DFT results

| Formula | System | Functional | Remark | Result |
|---|---|---|---|---|
| splitting of surface-bound N₂H₄ into 2 surface-bound NH₂ fragments on iridium(111) with a pre-existing fluorine coverage of 13.6 atoms per nm² | 1.03 nm² surface supercell | harmonic transition-state theory on RPBE//rev-vdW-DF2 | no saddle, and the path may rise further | log10 of the forward rate constant in s⁻¹ (200 °C) 5.6; log10 of the forward rate constant in s⁻¹ (300 °C) 7.1; log10 of the forward rate constant in s⁻¹ (400 °C) 8.1; log10 of the backward rate constant in s⁻¹ (300 °C, per site at unit coverages) 9.0 |
| bond scission of adsorbed (CH₃)₃CNH₂ that gives CH₃C(CH₂)(CH₃)NH₂* and H* on nickel (111) | - | harmonic transition-state theory on rev-vdW-DF2 | this method missed its lab check on barriers | log10 of the forward rate constant in s⁻¹ (200 °C) 5.6; log10 of the forward rate constant in s⁻¹ (300 °C) 6.7; log10 of the forward rate constant in s⁻¹ (400 °C) 7.6; log10 of the backward rate constant in s⁻¹ (300 °C, per site at unit coverages) 7.8; log10 of the reaction probability per collision from the gas (300 °C) -0.4 |